Simulation summary

| Crystal | Space group | Case | Functional | Remark | d_min(Ti–N) at peak stress (neighbor pairs of the unstrained lattice) [angstrom] | Longest Ti-N distance at maximum stress among pairs that are neighbours in the undeformed lattice [angstrom] |
|---|---|---|---|---|---|---|
| TiN | Fm-3m | in shear on (110) along [001], other stresses relaxed | r²SCAN | past the first instability in r2SCAN | 2.06 | 2.25 |